C54-TiSi2 by r2SCAN meta-GGA -> phonon-limited resistivity at room temperature along the most conductive direction (r2SCAN) 10.33 μΩ-cm, resistivity anisotropy ρ_max/ρ_min (r2SCAN) 1.13, phonon contribution to the resistivity at 77 K (Ziman formula, r2SCAN meta-GGA) 0.73 μΩ-cm, phonon-limited temperature coefficient of resistivity α (r2SCAN, 300 K) 0.424 % per K, Drude relaxation time at room temperature (r2SCAN) 15.5 fs, r2SCAN plasma frequency 5.32 eV [experiment: plasma energy = 4.2 eV (optical)]
monoclinic titanium vanadium carbide (Ti2V4C5) (C2/m) by r2SCAN meta-GGA -> phonon-limited resistivity at room temperature along the most conductive direction (r2SCAN) 22.26 μΩ-cm, resistivity anisotropy ρ_max/ρ_min (r2SCAN) 1.85, phonon contribution to the resistivity at 77 K (Ziman formula, r2SCAN meta-GGA) 1.37 μΩ-cm, temperature coefficient of resistivity (TCR) due to electron-phonon scattering at room temperature 0.500 % per K, Drude relaxation time at room temperature (r2SCAN) 31.9 fs, r2SCAN plasma frequency 2.34 eV
Hf2O (P-31m) by r2SCAN meta-GGA -> phonon-limited resistivity at room temperature along the most conductive direction (r2SCAN) 21.67 μΩ-cm, resistivity anisotropy ρ_max/ρ_min (r2SCAN) 2.36, phonon contribution to the resistivity at 77 K (Ziman formula, r2SCAN meta-GGA) 5.55 μΩ-cm, phonon-limited temperature coefficient of resistivity α (r2SCAN, 300 K) 0.372 % per K, Drude relaxation time at room temperature (r2SCAN) 19.9 fs, r2SCAN plasma frequency 2.65 eV